DFT results

r2SCAN gives BaCuSn3 [I4mm] a frequency of the lowest Γ-point optical mode (negative values denote imaginary frequencies) of 67.83 cm⁻¹. PBEsol gives BeTe2Zn [P-4m2] (+0.8% uniaxial strain along [110]) a static dielectric constant of 10.1. r2SCAN gives F6ScTl [R-3] (+2.4% uniaxial strain along [0001]) an a-axis length of 5.273 angstrom, a unit cell dimension c of 15.07 angstrom, a theoretical density of 4.987 g/cc, an average distance from each atom to its closest neighbor of 2.039 angstrom, a minimum first-shell distance around F of 2.021 angstrom and a largest F–ligand distance in the first coordination shell of 2.167 angstrom. HSE06 gives CGe4SiSn2 [Fmm2] (+1.6% uniaxial strain along [001]) a calculated energy gap of 0.00 eV. TM gives BaAg2SnS2Se2 [C2] a hole eff. mass (directional harmonic avg.) of 0.376 m_e. PBEsol gives NaO2Sc [P63/mmc] a frequency of the lowest Γ-point optical mode (negative values denote imaginary frequencies) of 68.79 cm⁻¹, a Tr(κL)/3 at 300 K of 11.03 W/m·K, a phonon thermal conductivity perpendicular to the c-axis at 300 K of 13.58 W/m·K, a κL,c(300 K) of 5.912 W/m·K and an isotropic average of the lattice thermal conductivity tensor at 300 K in the absence of isotopic disorder of 11.03 W/m·K. HSE06 predicts that RhCu2Al4 [Cmmm] has an enthalpy of formation of -0.58 eV atom⁻¹. PET-OMAD-S (machine-learned potential) gives HgPbSSe [P3m1] an arithmetic mean of the Voigt and Reuss shear moduli of 15.18 GPa, an E_VRH of 41.01 GPa, an elastic stiffness coefficient c11 of 69.57 GPa, an elastic stiffness coefficient c12 of 32.25 GPa, an elastic stiffness coefficient c13 of 33.89 GPa and an elastic stiffness coefficient c33 of 73.17 GPa. r²SCAN+D4 predicts that Al3Bi4In [Cm] has an enthalpy of formation of 0.03 eV atom⁻¹. r2SCAN gives GaGeSrZn2 [I4mm] an enthalpy of formation of -0.45 eV atom⁻¹. rVV10 gives AsCaCdCl [R-3m] a volume of 25.2 A^3/atom. HSE06 gives CdHg2ZnS4 [Cm] a calculated energy gap of 1.31 eV. rev-vdW-DF2 predicts that CoGa2Ni [P4/mmm] has a net spin moment of 0.17 μ_B/atom. PBEsol+SOC predicts that NaLa2FeO6 [R-3] has a net spin moment of 0.30 μ_B/atom. PBEsol+DMFT predicts that NbPt3Zn2 [P4/mmm] has a largest long-lived d-shell local moment in the paramagnetic state of 0.144 Bohr magnetons, an instantaneous d-shell moment (maximum over sites) of 1.728 Bohr magnetons and a QP mass enhancement of 1.059. LDA (VWN) gives Mo4N6VZr [R3] a density of states within about 0.4 eV of the Fermi energy of 0.572 states/eV per atom.